Computed values

Crystal	Space group	System	Theory	Result
tantalum	P4₂/mnm	Mn_Ta, energetically preferred site among the inequivalent ones	DFT-r2SCAN	Bader charge on Mn -0.47 e; Mn magnetic moment 2.93 μ_B; V_rel -6.0 Å^3; d_min(Mn-Ta) 2.66 Å
ruthenium monosilicide	Pm3̄m	Mn diffusion via vacancies, substituting for Si, as a complex with a vacant Si site	DFT-r2SCAN	Bader charge on Mn at the saddle point 0.77 e; local magnetic moment on Mn in the transition state 3.96 μ_B; V_rel (saddle point) 2.9 Å^3; minimum Mn-Ru distance at the transition state 2.34 Å